DFT results

CmO2 (space group Fm-3m) by r²SCAN, quasi-harmonic to first order => mean linear thermal expansion at 300 K by r2SCAN 11.2 10⁻⁶/K, mean linear thermal expansion from 300 to 1000 K by r2SCAN 12.5 10⁻⁶/K, mean Grüneisen parameter at 300 K by r2SCAN 2.00, thermal pressure coefficient at 300 K by r2SCAN 5.46 MPa/K
AlBe2LiSe4 (space group I-4), temperature: 300 by r2SCAN meta-GGA => lattice thermal conductivity along c at 300 K by the Boltzmann equation in r2SCAN 23.37 W/(m K)
Lu4Se3Si (space group I4/mmm) by r2SCAN meta-GGA => volume 22.6 Å³/atom
ordered GeTe0.75S0.25 (space group R-3m), temperature: 300 by Boltzmann equation in r²SCAN+rVV10 => mean lattice thermal conductivity at 300 K by the Boltzmann equation in r2SCAN 3.11 W/(m K), lattice thermal conductivity in its worst direction at 300 K by the Boltzmann equation in r2SCAN 0.86 W/(m K), ratio of the best direction's lattice thermal conductivity to the worst's at 300 K by the Boltzmann equation in r2SCAN 4.92, mean width of the phonons, as a share of their frequency, at 300 K by the Boltzmann equation in r2SCAN 2.01 %, share of the lattice thermal conductivity that is tunnelling between modes at 300 K by the Boltzmann equation in r2SCAN 5.29 %